Simulation summary

Ga2B2N3As (No. 156) by HSE06 (remark: doubtful: it includes the strain energy of another functional's geometry) => heat of formation -0.18 eV per atom